Computed values

Co₂Ni₂Cu₃ (Imm2) (under 16 GPa) was studied in optB88-vdW, where its net magnetization equals 0.55 μB per atom.
FeAl (Pm3̄m) (+1% [110] uniaxial strain) was studied in MS0 (remark: doubtful: the cells may be in different spin or electronic states, so their differences needn't come from the stated change), where its net magnetization equals 0.38 μB per atom.
Within GGA-PBEsol, Fe₂Ni₃Cu (P4/mmm) ((110)-plane biaxial strain: -0.75%) is found to have a net magnetization of 1.10 μB per atom.
Within r²SCAN, MnNi15 (Pm-3m) is found to have a net magnetization of 0.80 μB per atom.
Within r²SCAN, Mo₂InGaO₈ (Imm2) (shear strain of +4.5% between the [001] and [010] directions) is found to have a net magnetization of 0.17 μB per atom.
Within GGA-PBEsol, Ca2MnS3 (P-3m1) (remark: not the ground state) is found to have a net magnetization of 0.83 μB per atom.
NiCo₆Ge (P6̄m2) ((0001)-plane biaxial strain: +1.5%) was studied in LDA, where its net magnetization equals 1.09 μB per atom.
Li3NpS4 (Pmmm) was studied in PBEsol+SOC, where its net magnetization equals 0.22 μB per atom.